Computed values

Task: estimate the r2SCAN meta-GGA result for H_i point defect near the interface of a-HfO2 on a-In2O3 (amorphous HfO2 layer, 3.4 Å away from interface 1, bonded to 1 oxygen when the charge is +1 and to 2 hafnium when it is -1) (remark: one site in one model; shallow levels aren't counted; its depth differs with its charge).
Answer: stable defect charge from VBM to CBM of amorphous In2O3 1 e